Al on La's site in hexagonal La2O3 (P-3m1) (charge +1, spin 1/2, about Cs symmetry, nucleus: La with 7 O at 2.34 to 2.80 Å, 2.8 Å from the atom with the most spin, mean of 2 alike) was studied in r²SCAN on HSE06 geometries (remark: the isotropic part lacks core polarization), where its isotropic hyperfine constant a_iso of ¹³⁹La equals -11.3 MHz and its lanthanum-139 axial hyperfine parameter b (with A∥ = a + 2b) equals -1.14 MHz.